DFT results

Ag1 Ni2 Sc3 (P4/mmm), +2.4% biaxial strain in the (100) plane / PET-OMAD-S (machine-learned potential) / energy relative to the unstrained cell: 8.376 meV/atom / mean in-plane stress, positive in tension: 3.376 GPa